compound, method, γ_surf [J/m²]
tetragonal beta-Bi₂O₃ (110), r²SCAN, 0.40